r2SCAN+rVV10 run on CuBrCl₅ (space group P1̄) finished: largest local moment = 0.53 μ_B, μ_0M = 0.00 T, FM stabilisation energy against the most favourable competing order = -4 meV per magnetic atom
r2SCAN run on Ga₂TiO₅ (space group Cmcm) finished: average volume per atom = 11.1 A^3/atom
r2SCAN run on Sr₂CuGa₂O₇ (space group P4̄2₁m) finished: largest local moment = 1.06 μ_B, μ_0M = 0.00 T, FM stabilisation energy against the most favourable competing order = -25 meV per magnetic atom
r2SCAN+U run on ZnMnO₂ (space group P4₁2₁2) finished: average volume per atom = 13.1 A^3/atom
r2SCAN run on BaMnPdAs2 (space group P4/mmm) finished: magnetic moment per atom = 0.00 Bohr magnetons per atom
r2SCAN+U run on K2Mo4O11 (space group Cc) finished: largest local moment = 1.46 μ_B, μ_0M = 0.22 T
r2SCAN run on ReMnGe₃ (space group P4̄c2) finished: theoretical density = 9.77 g/cc, ΔE vs. competing phases = 107 meV atom⁻¹, cohesive energy = 4.44 eV atom⁻¹, electronic DOS g(E_F) = 0.21 per eV per atom
r2SCANh run on DyCuOSe (space group P4/nmm) (remark: 4f moments left out) finished: magnetic moment per atom = 0.00 Bohr magnetons per atom
r2SCANh run on ordered Li₃Sb₀.₄As₀.₆ (space group P6₃/mmc) finished: calculated direct band gap = 2.45 eV, calculated E_g (with SOC) = 0.96 eV, theoretical density = 2.73 g/cc, ΔE vs. competing phases = 16 meV atom⁻¹
HSE06 run on ZnGaAlTe₄ (space group I4̄) finished: calculated direct band gap = 2.49 eV
r2SCAN run on CaSiN₂ (space group I4̄2d) finished: rigidity modulus = 84 GPa, Young's modulus E = 212 GPa
HSE06 run on Cu₂CdCl₄ (space group P4̄2m) finished: magnetic moment per atom = 0.00 Bohr magnetons per atom
r2SCAN run on ordered W₀.₅Mo₀.₅O₂ (space group P1̄) finished: theoretical density = 8.71 g/cc, cohesive energy = 6.24 eV atom⁻¹, electronic DOS g(E_F) = 0.24 per eV per atom
HSE06 run on Bi2InGaO6 (space group Cm) finished: calculated direct band gap = 3.82 eV
r2SCAN run on GdIrP (space group I4₁md) finished: E_form = -1.30 eV atom⁻¹
r2SCAN+rVV10 run on Li₃EuSb₂ (space group P3̄m1) finished: E_form = -0.90 eV atom⁻¹